ZnCdN12 (P1) was studied in WC (remark: doubtful: it includes the strain energy of another functional's geometry), where its energy of mixing ΔE<sub>mix</sub> (reference states: ZnN<sub>6</sub> and CdN<sub>6</sub>, both in space group C2) equals 0.471 meV per atom.